Calculated properties

- hexagonal BMg3N3, biaxially strained by -0.5% in the (11-20) plane: vdW-DF2 energy relative to the unstrained cell 0.426 meV/atom, mean in-plane stress, positive in tension -0.963 GPa
- Ba4PoTe3 (space group Pm-3m), +2.4% biaxial strain in the (001) plane, other dimensions held: r²SCAN static dielectric constant 13.0
- CdF6InW (space group P312): r²SCAN (remark: doubtful: the cells may be in different spin or electronic states, so their differences needn't come from the stated change) mean distance to the nearest neighbour 2.132 Å
- GaGeNi5 (space group P4/mmm): r2SCAN+rVV10 formation energy -0.15 eV/atom